DFT results

| Formula | Space group | System | Theory | Binding energy of an extra hydrogen atom to the host lattice [eV] | ΔV$_{rel}$(H_i) [Å³] | Δμ$_{tot}$ of the cell upon incorporation of a single H atom [μ_B] |
|---|---|---|---|---|---|---|
| V$_2$Hf$_2$C$_3$ | C2/m | interstitial hydrogen (H$_{i}$) | DFT-r2SCAN | 0.43 | 1.5 | 0.00 |